HfO2:(Y,V) in the polar Pca2₁ phase, on 3.12% and 3.12% of cation sites respectively, zero external stress, random alloy modelled by one Hf30YVO64 SQS by PBEsol => εr^S (static, mean) 25.7, εa at fixed strain (static, long axis) 23.9, static dielectric tensor component ε22 at constant strain 27.2, static dielectric constant along the polar c axis at fixed strain 26.0
8-formula-unit perovskite BaZrO3 cell containing 2 Gd in place of Ba and 1 vacant Ba site, lowest-energy arrangement found, fully relaxed cell, space group Pmm2, pseudocubic a ≤ b ≤ c, monodomain at 0 K, strain held fixed by r²SCAN+rVV10 with PBEsol's Born charges and ε∞ (remark: this method missed its lab check; the cell is polar, so this may be a frozen ferroelectric's response) => average static dielectric constant 30.9, static dielectric constant ε0 in the a direction 29.2, static κ along the b axis 30.5, static dielectric tensor component εcc 33.1
monoclinic ZrO2:Se (P21/c, Se on 3.12% of anion sites), no external stress, supercell composition Zr32O62Se2 by r²SCAN => εr^S (static, mean) 22.3, lowest eigenvalue of the clamped static dielectric tensor 18.2, median principal value of the static relative permittivity tensor, constant strain 22.9, largest principal static εr at constant strain 26.0
Sc/V co-doped tetragonal HfO2 (P42/nmc) with 9.38% Sc and 9.38% V on the cation sites, zero external stress, random alloy modelled by one Hf26Sc3V3O64 SQS by LDA (remark: the same calculation in r2SCAN+rVV10 missed its lab check; the tetragonal cell is distorted, and is tetragonal only on average; the cell is held, and may deform if free; linear only in small fields) => εr^S (static, mean) 43.3, lowest eigenvalue of the clamped static dielectric tensor 21.5, median principal value of the static relative permittivity tensor, constant strain 45.3, largest principal static εr at constant strain 63.2